DFT results

We ran r²SCAN+rVV10 on HBr on the clean bixbyite In2O3(111) surface (associative (non-dissociative) adsorption at 0.56 nm⁻²) (remark: not checked against measurements; at best metastable, as a reacted form is lower in r2SCAN+rVV10) and found that its adsorbate binding energy E_b (more negative = stronger binding) is -0.49 eV.

We ran r2SCAN meta-GGA on a Zn atom (bonded to 4 O; 3.91 Å from the defect) at an O vacancy (charge 0; the missing O was bonded to 1 In and 3 Zn; nearest metals Zn at 1.5 Å, Zn at 1.7 Å, Zn at 1.8 Å, In at 2.3 Å and Zn at 3.3 Å) in amorphous indium gallium zinc oxide with an atomic ratio of In:Ga:Zn = 1:1:4 (remark: not checked against measurements; a learned potential made the glass; with the core hole its sign may differ) and found that its Zn 1s binding energy shift in the initial-state approximation, relative to the Zn mean in the pristine film is 0.33 eV and its initial-state Zn 1s core-level shift (CLS) from the same atom's binding energy in the pristine structure is 0.18 eV.

We ran DD-r²SCAN on Be on C's site in 4H-SiC (space group P63mc) (on the quasi-cubic site of C, net spin 0 μB at charge +2 and 1 μB at charge +1, in a metastable form at charge +1) (remark: it has rearranged away from the named sites; one charge is never the lowest (negative U); such values missed their lab check) and found that its vertical emission energy for radiative electron capture at charge state +2 is 1.46 eV, its E_opt (vertical), electron photoionization to the conduction band from charge +1 is 2.52 eV, its vertical optical emission energy, defect to valence band, charge +1 before capture is 0.98 eV and its vertical optical transition energy for hole ionization at q = +2 is 2.04 eV.

We ran scalar-relativistic ωB97M-V on an isolated pair of neutral W and Bi atoms (lowest electronic state found, relative to the separate atoms) (remark: not checked against measurements) and found that its E_int at R = 1 Å is 359.8 eV and its E_int at R = 1.1 Å is 232.1 eV.

When the 11 non-hydroxyl O atoms (those within 4 Å of the defect) at interstitial H (charge -1; as a hydroxyl; nearest metals Zn at 2.3 Å, Zn at 2.4 Å, Ga at 2.4 Å, Zn at 2.7 Å and Zn at 2.9 Å) in amorphous indium gallium zinc oxide with an atomic ratio of In:Ga:Zn = 1:3:6 is calculated with r2SCAN meta-GGA (remark: not checked against measurements; a learned potential made the glass; metals trap two of the electrons, and in HSE06 such forms are almost never as stable as charge +1; without the cell's charged background, about 0.2 eV higher per unit of positive charge), the mean O 1s binding energy shift in the initial-state approximation, relative to the same atoms without the defect is 0.03 eV.

We ran transition-state theory on optB88-vdW//r²SCAN+rVV10 on the reaction O-H* + HfCp(NMe2)3 → O-Hf(C5H5)(NMe2)2* + HNMe2 (HfCp(NMe2)3 = (cyclopentadienyl)tris(dimethylamido)hafnium) at a full inhibitor layer of iodoethane (bound by EtI → C2H5* + I*; 1.7 per nm²), less one molecule per cell, on a-HfO2 (6.7 OH/nm²) (1.19 nm² supercell, gas pressure 10 Pa) (remark: not checked against measurements; one patch of a glass that a learned potential made; with estimated vibrations) and found that its lg(r_net / s⁻¹) per site, competing pathways excluded, T = 150 °C is 4.0, its lg(r_net / s⁻¹) per site, competing pathways excluded, T = 250 °C is 3.8 and its lg(r_net / s⁻¹) per site, competing pathways excluded, T = 350 °C is 2.3.

We ran optB88-vdW//rev-vdW-DF2 on the reaction SiClOCH(CH2N(CH3)2)(CH3)* → SiOCH(CH2N(CH3)2)(CH3)* + Cl* on Ni/Si-terminated NiSi(010) (axes b < a < c) (remark: the same calculation in rev-vdW-DF2 missed its lab check; the surface itself rearranges) and found that its reaction barrier measured from the adsorbed reactant is 0.37 eV.

We ran r2SCAN meta-GGA on 3C-SiC (F-43m) with P on 0.926% of the C sites (4.5×10²⁰ cm⁻³) (periodic array of neutral dopants, at the undoped r2SCAN lattice, no spin-orbit coupling) (remark: not checked against measurements) and found that its VBM shift upon doping, with host-core alignment is -0.007 eV, its unfolded spectral weight of the valence band maximum is 99 %, its atom-projected weight of P at the valence band edge E_V is 1.0 %, its doping-induced conduction band edge shift (aligned at the host cores) is -0.040 eV, its unfolded spectral weight of the conduction band minimum is 99 % and its P character at the bottom of the conduction band is 1.1 %.

When MoO2Br2* on Br-precovered Mo(110), 5.3 Br nm⁻² (surface cell area 1.12 nm²) is calculated with rev-vdW-DF2 (remark: this method missed its lab check on clean surfaces; the layer rearranges into a higher form than its reference, and a lower one may exist), the adsorption energy ΔE_ads (exothermic negative) is -3.59 eV.

When the gas-phase dissociative electron attachment e⁻ + InCl2(OMe) → InCl(OMe) + Cl⁻ is calculated with r²SCAN-D4//ωB97X-D3(BJ) (remark: not checked against measurements), the thermochemical threshold at 0 K is 0.03 eV.

When the gas-phase reaction LaCl3(OH2) → LaCl3 + H2O is calculated with PBE0-D3(BJ), the length of the La-O bond to the dissociating ligand before dissociation is 2.537 Å, the summed Wiberg-Mayer bond order to the departing ligand is 0.33, the inverse compliance constant of the breaking bond is 63 N/m, the Q_Bader(L), L = leaving ligand, reactant geometry is 0.05 e and the vertical electronic dissociation energy (unrelaxed fragments) is 100 kJ mol⁻¹.

When missing O atom with 2 F atoms added, near the boundary of monoclinic HfO2(001) on amorphous SiO2 (at a depth of 0.2 Å in monoclinic HfO2 from interface 1) is calculated with HSE06 hybrid DFT (remark: one site in one model; includes a wider rearrangement of the stack; not checked against measurements), the binding energy (positive if bound) relative to 2 separate atoms of interstitial F 4.7 Å into the amorphous SiO2 (Fermi level at the CBM of monoclinic HfO2) is 1.28 eV.

We ran rev-vdW-DF2 on CH2CH* → CH2* + CH* on Ni(111) (remark: this method missed its lab check) and found that its reaction barrier measured from the adsorbed reactant is 0.77 eV.

When a Ga atom (bonded to 4 O; 3.79 Å from the defect) at interstitial H (charge -1; as a hydroxyl; nearest metals Ga at 2.6 Å, In at 2.9 Å, In at 3.0 Å, Ga at 3.8 Å and Zn at 3.8 Å) in low-density a-InGaZnO4 (ρ = 4.75 g/cm³) is calculated with HSE06 on r²SCAN geometries (remark: such values missed their lab check; a learned potential made the glass; metals trap two of the electrons, and in HSE06 such forms are almost never as stable as charge +1), the ⁷¹Ga C_Q is 21.4 MHz.

When an O atom (neighbours Ga at 1.87 Å (which has 4 O), Zn at 1.88 Å (3 O), Zn at 1.91 Å (4 O); 2.86 Å from the defect) at an O vacancy (charge +2; the missing O was bonded to 2 In and 2 Zn; nearest metals In at 2.4 Å, Zn at 2.5 Å, Zn at 2.5 Å, In at 2.7 Å and Zn at 3.0 Å) in amorphous indium gallium zinc oxide with an atomic ratio of In:Ga:Zn = 5:1:3 is calculated with HSE06 on r²SCAN geometries (remark: such values missed their lab check; a learned potential made the glass), the C_Q (e²qQ/h) of ¹⁷O is 5.58 MHz and the EFG asymmetry parameter η is 0.39.

When silicon-doped HfO2 in the polar Pca2_1 phase, Si on 3.12% of cation sites (zero external stress, single Hf31SiO64 SQS cell, concerted ferroelectric switching via tetragonal geometry) is calculated with r²SCAN+rVV10 (remark: this method missed its lab check; real films switch at far lower fields), the homogeneous-switching coercive field from the path's steepest slope, forward is 11.5 MV/cm and the backward-switching intrinsic E_c, from the steepest gradient of the energy–polarization path is 11.3 MV/cm.